Simulation summary

Within r2SCAN+rVV10, a cluster of 4 Re atoms on the bare monoclinic HfO<sub>2</sub>(-111) surface (putative global minimum, unreacted with the surface) (remark: this method missed its lab check; rests on an intact structure that is metastable against reacting with the surface) is found to have an average adatom–adatom binding energy per atom of the cluster, isolated-adatom reference (positive = attractive) of 2.73 eV, an E<sub>detach</sub> (one atom to an isolated adatom) of 3.97 eV, a ΔE per atom relative to bulk metal of 3.17 eV, an average binding energy per atom of the supported cluster, free-atom reference (positive = bound) of 4.79 eV and an energy cost of dividing into two surface-bound clusters with 2 and 2 atoms of 4.60 eV.

Within GGA-PBEsol, cluster of 4 In atoms on Rh(111) (lowest-energy structure lying parallel to the surface) is found to have a minimum intra-cluster In-In bond length of 3.07 Å, a shortest adsorbate–Rh(surface) distance of 2.64 Å, a sum of the Bader charges of the cluster atoms of 1.40 e, a μ<sub>spin</sub>(cluster), Hirshfeld of 0.0 Bohr magnetons and an E<sub>adh</sub> (vs. isolated cluster at its as-adsorbed geometry, positive if bound) of 9.77 eV.

Within TASK, a Ga dangling bond (backed by three N) with Ge in place of the Ga near the interface of SiO2 on the polar faces of Al0.25Ga0.75N (0.5 Å into the Al0.25Ga0.75N from interface 1, the metal face, (0001), of Al0.25Ga0.75N against SiO2) (remark: one site in one model; shallow levels aren't counted; the defect moves or rebonds away from this site; includes a wider rearrangement of the stack; the carrier is trapped on other atoms nearby) is found to have a stable charge state at the VBM of Al<sub>0.25</sub>Ga<sub>0.75</sub>N of 2 e and a q(E<sub>F</sub> = E<sub>CBM</sub>), Al<sub>0.25</sub>Ga<sub>0.75</sub>N of -1 e.

Within r²SCAN, Pd diffusion along the (10-12)[1-210] symmetric tilt grain boundary in hcp Ru (remark: this method missed its lab check) is found to have an activation enthalpy of diffusion in the [1-210] direction, including any defect formation enthalpy of 3.83 eV, an activation enthalpy of diffusion in the [10-1-1] direction, including any defect formation enthalpy of 4.15 eV, an activation energy in the easiest direction minus the bulk value of -1.15 eV and a segregation-corrected activation energy difference, Q<sub>gb</sub> + E<sub>seg</sub> − Q<sub>bulk</sub> (easiest direction) of -1.48 eV.